DFT results

HSE06 hybrid DFT gives FrAgSnCl₂F₄ (space group C2) an avg. NN distance (Cl) of 2.445 angstrom. r2SCAN meta-GGA predicts that Cs₂InBr₃Cl₂ (space group Cm) has an avg. NN distance (Cl) of 2.444 angstrom and an avg. NN distance (Br) of 2.646 angstrom. HSE06 hybrid DFT predicts that Cs₂AgCoI₄Cl₂ (space group C2/m) has an avg. NN distance (Cl) of 2.264 angstrom and an avg. NN distance (I) of 2.652 angstrom.